Simulation summary

| Compound | Space group | Case | Method | Remark | Net spin on the atom (in its Voronoi cell) [electrons] |
|---|---|---|---|---|---|
| monoclinic hafnium oxide | - | strontium on the hafnium site next to lithium in an interstitial position, charge 0, spin 1/2, about C1 symmetry, nucleus: Hf with 7 O at 2.02 to 2.70 Å and 1 Li at 2.57 Å, 2.7 Å from the atom with the most spin | r2SCAN on HSE06 geometries | this charge is never the stable one | -0.012 |
| 3C-SiC | F-43m | Be on Si's site, 3C polytype, charge 0, spin 1, about C2v symmetry, nucleus: Si with 4 C at 1.87 to 1.90 Å, 1.87 Å from the atom with the most spin, mean of 2 alike | DD-PBE0 on HSE06 geometries | - | 0.008 |